{"compound": "VSe₂", "space_group": "P3̄m1", "system": "two-dimensional (2D) nanosheet, number of layers: 4", "method": "vdW-DF-cx", "remark": "not the ground state", "density of states N(E) averaged over approximately EF ± 0.2 eV [states/eV per atom]": 0.778, "degree of spin polarisation around EF [%]": -0.30, "largest local spin magnetic moment μ_spin [μB]": 0.109}